crystal; system; theory; remark; Ni 2p3/2 core-level binding energy relative to EF (calibrated against one experimental peak) [eV]
bare, unpassivated NiSi(010) (space group No. 62, Pnma setting, b shortest); "surface Ni atom (bonded to 4 Si, and to Br and Ti of the adsorbate; 0.3 Å above the adsorbate-free surface's top heavy atom; one of 2 alike) beside reacted TiBr4 (split into Br3Ti (on Ni and Si) and Br (on Si)), adsorbed at an areal density of 0.89/nm²"; RPBE ΔSCF on r²SCAN+rVV10 geometries; "its lab check passed, but had no case like this; the thin slab distorts; the surface is metastable, as it has a lower form; its calibration, in a metal, may not carry over; other products may be lower"; 852.75
bare Ni(111); "surface Ni atom (bonded to H and 9 Ni, and to Si of the adsorbate; 0.1 Å above the adsorbate-free surface's top heavy atom; one of 3 alike) beside the adsorbed product of the step SiH4 → SiH3* + H*, coverage 1.20 per nm²"; r²SCAN ΔSCF on r²SCAN+rVV10 geometries; "its lab check passed, but had no case like this; its calibration, in a metal, may not carry over; the product may have lower forms; about the mean of a spin-split line"; 852.58